DFT results

HSE06 gives W on Hf's site next to a vacancy of Hf in monoclinic HfO2 (space group P21/c) (net spin 2 μB at charge +2 and 1 μB at charge +1) (remark: the same atoms are lower as another defect; the pair isn't bound at some charges; the host also self-traps holes; such energies were too low in their lab check) a Franck-Condon photoionization energy for hole release from charge +2 of 2.56 eV.
r²SCAN predicts that a pair made of carbon replacing oxygen and a vacancy on the oxygen sublattice in beta-Ga2O3 (at O sites with 4 Ga neighbors (average 2.01 Å) and 3 Ga neighbors (average 1.87 Å), spin moment 0 μB in the +2 charge state and 1 μB in the +1 charge state, with the +1 charge state in a metastable structure) (remark: one charge is never the lowest (negative U); such energies were too low in their lab check) has a Franck-Condon photoionization energy for electron release from charge +1 of 2.63 eV.